Calculated properties

At the HSE06 level, Ba2RuCdO6 (Fm-3m) shows a V/N of 14.2 Å3/atom. At the MACE-MPA-0+D3(BJ) (machine-learned potential) level, In5Ga3Te4Se4 (P3m1) (6 GPa) shows a V/N of 26.0 Å3/atom. According to SevenNet-0 (machine-learned potential), Ni5AgSe (P4/mmm) has a V/N of 12.7 Å3/atom. At the r²SCAN level, CdBiSeS (R3m) shows a V/N of 25.0 Å3/atom. At the PET-MAD-S 1.6 (machine-learned potential) level, BaCdNH (P63mc) shows a V/N of 18.8 Å3/atom. At the PBEsol level, K2Sb2SSe3 (P1) shows a V/N of 31.2 Å3/atom. According to HSE06, LiMgSeH (R-3m) has a V/N of 18.3 Å3/atom. At the HSEsol+SOC level, Ti3C2 (P-3m1) shows a V/N of 11.7 Å3/atom.